DFT results

At the PET-OMat-S (machine-learned potential) level, a neutral Se vacancy (next to 3 Pb and 3 Sn) in Pb3Sn3S4Se2 (P3m1) (36-atom cell, from the pure elements) shows a defect formation energy of 1.97 eV.